When orthorhombic RbAgSe4 (No. 19) is calculated with r²SCAN+rVV10, the mass per unit volume is 4.99 g/cm³, the signed distance to the hull of all other phases (positive above) is 0 meV atom⁻¹ and the atomisation energy per atom is 2.92 eV/atom.

We ran DFT-r2SCAN on the hexagonal GdNi4B(0001) surface (No. 191) and found that its surface formation energy is 1.98 J m-2.

When the (100) surface of ScCuZn (Amm2) is calculated with DFT-r2SCAN, the surface formation energy is 1.65 J m-2.

When orthorhombic MgRuSn2 (No. 63) is calculated with r²SCAN+rVV10 (remark: the magnetic order is undecided), the site magnetic moment (max.) is 0.23 Bohr magnetons, the saturation magnetisation μ_0M_s is 0.03 T, the magnitude of the spin polarisation of the Fermi-level density of states is 18 % and the energy advantage of parallel spin alignment over the best alternative arrangement is 0.0 meV per magnetic atom.